{"compound": "Ag2HgSnSe2S2", "space_group": "C2", "method": "r²SCAN+rVV10", "mean phonon frequency [cm-1]": 138, "Debye temperature of the mean phonon frequency [K]": 265, "widest phonon gap [cm-1]": 60, "zero point energy [meV/atom]": 25.7, "isochoric specific heat at 298 K [J/(g K)]": 0.250}
{"compound": "Ga7Te10", "space_group": "R32", "method": "r²SCAN and r²SCAN+rVV10", "refractive indices for light polarised (across c)": 2.964, "refractive indices for light polarised (along c)": 3.082}